Computed values

When Ga₅PAs₄ (space group Cm) is calculated with r²SCAN, the me* is 0.07 m₀.